1. CoRh3Pt (Cmcm): r2SCAN with spin–orbit coupling m_orb(Pt) for M ∥ b 0.025 μ_B, orbital contribution to the Pt magnetic moment with spins oriented along the c axis 0.018 μ_B
2. V6MnFe (P4/mmm): r2SCAN with spin–orbit coupling MAE/V 0.0047 MJ/m³, anisotropy energy E_ani 0.0004 meV per magnetic atom
3. Rb3CuSi4 (Pmmn): r2SCAN shifted to the HSE06 gap direct-transition absorption coefficient α(589 nm) 19 per μm
4. CaAs (P63/mmc): r2SCAN+rVV10 heat of formation -1.26 eV per atom
5. VAs (vanadium monoarsenide) (Cmcm): r²SCAN (remark: The state that began with all its spins parallel has lost its moments, and lies 173 meV per spin above this order in r2SCAN, which is far more than parallel spins do in the model. So its spins don't follow the model, and none of these values can be relied on) TCW 59 K, fastest spin-wave speed 51 km/s
6. Ba2RhIr (Amm2), 193Ir Mössbauer spectrum: r²SCAN Mössbauer quadrupole splitting of iridium -0.29 mm/s, EFG tensor eigenvalue Vzz for Ir -1.86 ×10²¹ V/m², iridium electric field gradient (EFG) asymmetry parameter 0.23
7. Zr3NiIr2Zn2Ga (Amm2): r²SCAN EFG tensor eigenvalue Vzz for Ir 33.6 ×10²¹ V/m², iridium electric field gradient (EFG) asymmetry parameter 0.09
8. Y5Sc4Pt4 (I4/m): r²SCAN electron count per formula unit in the interstitial region 0.15